InGaZnO4 (amorphous, low density, 4.75 g/cm³), In atom (bonded to 5 O; 3.00 Å from the defect) at interstitial H (charge -1; as H on metal; nearest metals Ga at 1.5 Å, In at 3.0 Å, Ga at 3.2 Å, Ga at 3.4 Å and Ga at 3.5 Å); r²SCAN (remark: not checked against measurements; a learned potential made the glass; usually not the lowest form at this charge; without the cell's charged background, about 0.2 eV higher per unit of positive charge; with the core hole its sign may differ); initial-state In 1s binding-energy shift (relative to its element's mean in the defect-free film): -0.35 eV; initial-state In 1s binding-energy shift (relative to the same atom without the defect): 0.06 eV